Computed values

Calculations on the reaction Si-H + HF → Si-F + H2 of one molecule with one Si-H bond in hydrogenated amorphous SiCN with 39 atomic percent hydrogen (simulated as Si₃₆N₂₂C₂₈H₅₄) (scissile bond 1.5 Å, one site picked for a low-lying TS, Si reaction center bound to 1 H, 2 N and 1 C, departing H bound to 1 Si) with r2SCAN on r2SCAN+rVV10 geometries (remark: not checked against measurements; the glass is a bond-switching model) yield an initial-state energy (molecule next to the bond) referenced to the free gas and the bare glass of -0.26 eV.
Calculations on the reaction Si-CH3 + H2S → Si-SH + CH4 of one molecule with one Si-CH3 bond in organosilica glass (SiCOH) with Si:CH3 = 3:2 (model composition Si₂₇C₁₈O₄₅H₅₄) (1.83 Å bond selected for a low-energy activated complex, first shell of 3 O and 1 C for the attacked Si, 3 H and 1 Si for the leaving C, Si–C–neighbor angles 111°, 111°, 111°) with PBE0-D3(BJ) on r2SCAN+rVV10 geometries (remark: not checked against measurements; the glass is a bond-switching model) yield an initial-state energy (molecule next to the bond) referenced to the free gas and the bare glass of -0.21 eV.
Calculations on the reaction Si-N + HCl → Si-Cl + H-N of one molecule with one Si-N bond in H-containing amorphous SiOCN (11 at.% H, simulated as Si₄₀O₄₀N₁₈C₁₀H₁₄) (one typical site, r(Si–N) = 1.81 Å, CN of attacked Si = 2 O + 2 N, CN of leaving N = 3 Si, θ(Si–N–Si) = 106°, 127° from the reacting bond) with r2SCAN on r2SCAN+rVV10 geometries (remark: not checked against measurements; the glass is a bond-switching model) yield an initial-state energy (molecule next to the bond) referenced to the free gas and the bare glass of 0.22 eV.
Calculations on the reaction Si-O + H2 → Si-H + H-O of one molecule with one Si-O bond in BPSG oxide with atomic ratios B/Si = 3/14 and P/Si = 2/14 (simulation cell Si₂₈B₆P₄O₇₅) (one representative site, d(Si–O) = 1.62 Å, ∠Si–O–Si = 136°, attacked Si bound to 4 O, leaving O to 2 Si) with r2SCAN+rVV10 (remark: not checked against measurements; the glass is a bond-switching model) yield an initial-state energy (molecule next to the bond) referenced to the free gas and the bare glass of 0.18 eV.